Computed values

TiN(111), with a full layer of O in the places of the next N, surface Ti atom (bonded to 3 O and 3 N; 0.9 Å below the surface's top heavy atom; one of 12 alike) / r2SCAN+rVV10 (remark: an idealized termination) / bond length d(Ti-O): 1.96 Å / minimum Ti–N bond length: 2.12 Å / length of the longest titanium–nitrogen bond: 2.13 Å